DFT results

formula & symmetry & system & method & remark & result \\
\hline
LaB & Cmcm & - & r2SCAN+rVV10 & - & ρλ along the worst axis 56.2 ×10⁻¹⁶ Ω m² \\
GaAlP$_2$ & P-4m2 & - & r2SCAN & - & one-dimensional rms displacement of Ga atoms at 298 K 0.083 Å; one-dimensional rms displacement of Al atoms at 298 K 0.082 Å; one-dimensional rms displacement of P atoms at 298 K 0.078 Å \\
orthorhombic Ba1 Mg1 Sb2 Sn1 & Cmc2$_1$ & hole-type charge carriers & r2SCAN+SOC & The undoped crystal's own electrons and holes change the coefficient by 10 μV/K or more up to 10²¹ per cm³ at 300 K, up to 10²¹ at 600 K and up to 10²¹ at 900 K, and the second set's often at heavier doping and lower temperature too. Those values, of which some even have their sign reversed, hang on the overlap, and on giving electrons and holes the same relaxation time. r2SCAN can close a real gap. HSE06 gives these bands no gap & maximum S²σ/τ at 300 K 0.28 ×10¹⁰ W/(m K² s) \\
NbO(AsO$_4$) & P4/n & point defect Ti$_{\mathrm{Nb}}$, in the growth that favours it most & r2SCAN with HSE06 band edges & further charges may be stable & ΔH$_f$ (E$_F$ = E$_{VBM}$ + E$_g$/2) 0.87 eV \\
PbSe(100)/AlInP$_2$(100) [zincblende (110)] interface & - & - & r2SCAN+rVV10 with HSE06 band edges & this method missed its lab check & CBM of PbSe relative to AlInP$_2$ -1.33 eV \\
Cs3AuPb4 & Pmmn & 197Au Mössbauer spectrum & r2SCAN & - & quadrupolar splitting for Au -4.03 mm/s; main component V$_{zz}$ of the EFG tensor at Au -37.9 ×10²¹ V/m²; (V$_{xx}$ − V$_{yy}$)/V$_{zz}$ at the Au site 0.10 \\
LiIrGe & P4/nmm & - & r2SCAN & - & Ir quadrupolar coupling constant C$_Q$ (absolute value) 459 MHz; Ir NQR frequency ν$_{NQR}$ (highest line) 229 MHz \\
CdAu2F12 & C2/c & - & r2SCAN & - & main component V$_{zz}$ of the EFG tensor at Au -2.59 ×10²¹ V/m²; (V$_{xx}$ − V$_{yy}$)/V$_{zz}$ at the Au site 0.48; Au quadrupolar coupling constant C$_Q$ (absolute value) 34.2 MHz; Au NQR frequency ν$_{NQR}$ (highest line) 17.8 MHz \\
CoIrSi & P4/nmm & - & r2SCAN & - & Ir quadrupolar coupling constant C$_Q$ (absolute value) 326 MHz; Ir NQR frequency ν$_{NQR}$ (highest line) 163 MHz \\
BaMo3O10 & P21/c & Mn on Mo's site, site 4e at 0.35 0.63 0.41 & r2SCAN with HSE06 band edges & further charges may be stable & classical electron capture barrier ΔE$_b$ (initial charge +1) 0.31 eV \\
NiPd$_6$Zn & P4/mmm & - & r2SCAN & - & plasma frequency ω$_p$ 5.23 eV; rms Fermi velocity ⟨v_F²⟩^(1/2) 4.02 ×10⁵ m/s; product of electrical resistivity ρ and carrier mean free path λ 8.82 ×10⁻¹⁶ Ω m²; minimum plasma energy ħω_p 5.13 eV; Drude plasma energy (maximum over directions) 5.27 eV; best-axis ρλ 8.78 ×10⁻¹⁶ Ω m² \\
a-Ti$_{0.8}$Al$_{0.2}$O$_{1.9}$/4H-SiC heterojunction & - & - & r2SCAN & a learned potential made the glass & dielectric film density 3.165 g/cc; optical permittivity of the dielectric 4.156 \\
bilayer with SbI$_3$ on top of Bi$_2$Te$_2$S & - & - & r2SCAN+rVV10 & - & interlayer dipole step -0.028 eV \\
W$_3$MoS$_8$ & P-6m2 & - & r2SCAN+SOC & The undoped crystal's own electrons and holes change the coefficient by 10 μV/K or more up to 10¹⁸ per cm³ at 900 K, and the second set's often at heavier doping and lower temperature too. Those values hang on the gap, and on giving electrons and holes the same relaxation time. r2SCAN usually makes a gap too narrow. HSE06 gives these bands a gap of 1.29 eV & thermopower S (undoped, a direction, 600 K) -109 μV/K; intrinsic Seebeck coefficient along the c axis at 600 K 474 μV/K; intrinsic Seebeck coefficient along the c axis at 900 K 302 μV/K \\
InGaZnO$_4$ glass & - & point defect Mo$_{\mathrm{In}}$ & HSE06 & this method missed its lab check; a learned potential made the glass; only 2 of 6 sites gave a value & standard deviation over sites of the vertical charge transition level above the VBM, charge +3 to +2 0.18 eV \\
Mn$_2$RuIr & P4/mmm & - & r2SCAN & - & formation energy relative to the convex hull 12 meV atom⁻¹ \\